{"formula": "HfF4(100) with a single extra HfF4 formula unit", "case": "ligand transfer F* + AlCl(CH3)2 → Cl* + AlF(CH3)2, which hands Cl to the added Hf atom (originally bonded to 6 F), 1.52 nm² cell", "xc": "transition-state theory on r2SCAN+rVV10", "remark": "this method missed its lab check on barriers; a barrierless path may exist; a higher saddle may lie on the way; a lower path may exist; the products lie above the transition state", "log10 of the unimolecular rate constant in s⁻¹ at 150 °C, adsorbed state to transition state": 8.3, "log10 of the unimolecular rate constant in s⁻¹ at 250 °C, adsorbed state to transition state": 9.1, "log10 of the unimolecular rate constant in s⁻¹ at 350 °C, adsorbed state to transition state": 9.7}
{"formula": "OH-covered a-SiO2 with 4.1 OH nm⁻²", "case": "reaction OH* + EtSH → SEt* + H2O (surface group's replacement), 1.45 nm² cell", "xc": "transition-state theory on ωB97M-V//r2SCAN+rVV10 with a CCSD(T) cluster correction", "remark": "not checked against measurements; one patch of a glass that a learned potential made", "log10 of the rate coefficient in s⁻¹ for crossing the barrier out of the adsorbed state at 300 °C": -6.4, "log10 of the rate coefficient in s⁻¹ for crossing the barrier out of the adsorbed state at 400 °C": -3.7}
{"formula": "2×1 reconstruction of the clean Ge(001) surface", "case": "reaction AsH3(g) → AsH2* + H* (dissociative adsorption; AsH2 goes to the Ge atom and H to the Sn atom) at neighbouring atoms of two dimers in one row (bare Ge and bare Sn), 2.56 nm² cell", "xc": "transition-state theory on RPBE//r2SCAN+rVV10", "remark": "r2SCAN+rVV10 missed its lab check on barriers; the adsorbed state is at another site", "log10 of the rate coefficient in s⁻¹ for crossing the barrier out of the adsorbed state at 300 °C": 7.1}
{"formula": "H-covered 2×1 Si0.5Ge0.5(001) surface", "case": "reaction H* + H* → H2(g) (recombinative desorption) at the two atoms of one dimer (Si-H and Si-H), 2.46 nm² cell", "xc": "transition-state theory on HSE06-D3(BJ)//r2SCAN+rVV10", "remark": "r2SCAN+rVV10 missed its lab check on barriers; one random arrangement of the alloy", "decadic logarithm of the kinetic constant for passing over the barrier, k in s⁻¹, at 400 °C": -5.7, "decadic logarithm of the kinetic constant for passing over the barrier, k in s⁻¹, at 600 °C": -1.3, "decadic logarithm of the kinetic constant for passing over the barrier, k in s⁻¹, at 800 °C": 1.5, "decadic logarithm of the kinetic constant for passing over the barrier, k in s⁻¹, at 1000 °C": 3.4}